compound; symmetry; lab value; functional; result
Bi2Al4O9; Pbam; -; HSE; "electronic part of the relative permittivity (εel) 3.77; lowest Γ-point optical vibrational wavenumber 62 1/cm; highest zone-centre vibrational frequency including the LO shift 957 1/cm"
MgCdTe2; P-4m2; -; HSE; "electronic part of the relative permittivity (εel) 5.91; lowest Γ-point optical vibrational wavenumber 48 1/cm; highest zone-centre vibrational frequency including the LO shift 279 1/cm"
MnReF6; R-3; -; HSE06, on the structure from r²SCAN+U; electronic part of the relative permittivity (εel) 2.39
orthorhombic perovskite ScAlO3; -; -; r²SCAN; "electronic part of the relative permittivity (εel) 4.11; lowest Γ-point optical vibrational wavenumber 151 1/cm; highest zone-centre vibrational frequency including the LO shift 811 1/cm; average frequency ω_avg of the polar lattice vibrations 283 1/cm; smallest principal static dielectric constant 15.9"
Dy(OH)2Br; P2_1/m; -; r²SCANh; "electronic part of the relative permittivity (εel) 3.48; lowest Γ-point optical vibrational wavenumber 72 1/cm; highest zone-centre vibrational frequency including the LO shift 3765 1/cm"
Gd3Ga5O12; Ia-3d; -; HSE06, on the structure from r²SCAN; electronic part of the relative permittivity (εel) 3.75
RbNTeO3F4; P-1; -; HSE; "electronic part of the relative permittivity (εel) 2.14; lowest Γ-point optical vibrational wavenumber 23 1/cm; highest zone-centre vibrational frequency including the LO shift 1608 1/cm"
Gd2ZrO5; P2_1/c; -; HSE06, on the structure from r²SCAN; electronic part of the relative permittivity (εel) 4.10
Tl2HgSnS4; I-42m; -; r²SCAN; electronic part of the relative permittivity (εel) 7.61
CuCdAlTe3; Cm; -; HSEsol; "electronic part of the relative permittivity (εel) 7.73; lowest Γ-point optical vibrational wavenumber 43 1/cm; highest zone-centre vibrational frequency including the LO shift 350 1/cm"
Rb2Ge2S5; C2/c; -; r²SCANh; "electronic part of the relative permittivity (εel) 3.51; lowest Γ-point optical vibrational wavenumber 21 1/cm; highest zone-centre vibrational frequency including the LO shift 482 1/cm"
Li2SnSiS4; Cm; -; r²SCANh; "electronic part of the relative permittivity (εel) 5.83; lowest Γ-point optical vibrational wavenumber 54 1/cm; highest zone-centre vibrational frequency including the LO shift 572 1/cm"
Ba5Nb3O13; P6_3/m; -; GGA-PBEsol; "electronic part of the relative permittivity (εel) 3.63; lowest Γ-point optical vibrational wavenumber 21 1/cm; highest zone-centre vibrational frequency including the LO shift 827 1/cm; negative-permittivity bandwidth in the 770–1250 cm⁻¹ range 23.6 1/cm"
CdGa4As4S; Cm; -; r²SCANh; "electronic part of the relative permittivity (εel) 9.55; lowest Γ-point optical vibrational wavenumber 55 1/cm; highest zone-centre vibrational frequency including the LO shift 329 1/cm"
LiNbO3-type MgSnO3; -; -; r²SCANh; "electronic part of the relative permittivity (εel) 3.58; lowest Γ-point optical vibrational wavenumber 198 1/cm; highest zone-centre vibrational frequency including the LO shift 747 1/cm"
Hf2TiO6; P21/c; -; r²SCAN0; "electronic part of the relative permittivity (εel) 4.48; lowest Γ-point optical vibrational wavenumber 39 1/cm; highest zone-centre vibrational frequency including the LO shift 873 1/cm"
WSb14O24; P1; -; r²SCANh; "electronic part of the relative permittivity (εel) 3.84; lowest Γ-point optical vibrational wavenumber 25 1/cm; highest zone-centre vibrational frequency including the LO shift 996 1/cm"
AgIn(SeO4)2; C2/m; -; r²SCAN; "electronic part of the relative permittivity (εel) 3.28; lowest Γ-point optical vibrational wavenumber 41 1/cm; highest zone-centre vibrational frequency including the LO shift 960 1/cm; lowest polar phonon frequency 41 1/cm; static birefringence Δn(0) 1.11"
Ti3GeO8; C222; -; r²SCAN; "electronic part of the relative permittivity (εel) 5.42; lowest Γ-point optical vibrational wavenumber 126 1/cm; highest zone-centre vibrational frequency including the LO shift 851 1/cm; average frequency ω_avg of the polar lattice vibrations 291 1/cm"
Ca2Ni3O8; C2/m; -; r²SCAN; "electronic part of the relative permittivity (εel) 7.14; lowest Γ-point optical vibrational wavenumber 200 1/cm; highest zone-centre vibrational frequency including the LO shift 716 1/cm"
cubic CdTe; -; electronic permittivity = 7.2 (zincblende, 300 K); r²SCAN; electronic part of the relative permittivity (εel) 7.49
GaS; R-3m; GaS (hexagonal, P63/mmc): electronic permittivity = 6.7 (in the basal plane); r²SCAN; electronic part of the relative permittivity (εel) 5.82
La2SeS2; P-3m1; -; r²SCAN; "electronic part of the relative permittivity (εel) 6.33; lowest Γ-point optical vibrational wavenumber 77 1/cm; highest zone-centre vibrational frequency including the LO shift 312 1/cm"
CuMg2InS4; I-42m; -; HSEsol; "electronic part of the relative permittivity (εel) 5.01; lowest Γ-point optical vibrational wavenumber 83 1/cm; highest zone-centre vibrational frequency including the LO shift 412 1/cm"
Al2SnO5; Cmcm; -; r²SCANh; "electronic part of the relative permittivity (εel) 3.14; lowest Γ-point optical vibrational wavenumber 123 1/cm; highest zone-centre vibrational frequency including the LO shift 933 1/cm"
Sr12Al14O33; P1; -; r²SCAN0; "electronic part of the relative permittivity (εel) 2.50; lowest Γ-point optical vibrational wavenumber 52 1/cm; highest zone-centre vibrational frequency including the LO shift 940 1/cm"
Ca2FeAlO5; Ima2; -; HSE06, on the structure from r²SCAN+U; electronic part of the relative permittivity (εel) 3.74
BaCaDy4O8; Pmc2_1; -; PBE0; "electronic part of the relative permittivity (εel) 3.78; lowest Γ-point optical vibrational wavenumber 42 1/cm; highest zone-centre vibrational frequency including the LO shift 655 1/cm"
Lu2W3O12; Pbcn; -; r²SCANh; electronic part of the relative permittivity (εel) 2.66
Cs2Te2; Pbam; -; HSEsol; "electronic part of the relative permittivity (εel) 4.83; lowest Γ-point optical vibrational wavenumber 26 1/cm; highest zone-centre vibrational frequency including the LO shift 184 1/cm"
AgFeMo2O8; P2/c; -; HSE06, on the structure from r²SCAN+U; electronic part of the relative permittivity (εel) 5.57
CaIn2O4; Pnma; -; r²SCANh; "electronic part of the relative permittivity (εel) 3.96; lowest Γ-point optical vibrational wavenumber 65 1/cm; highest zone-centre vibrational frequency including the LO shift 674 1/cm"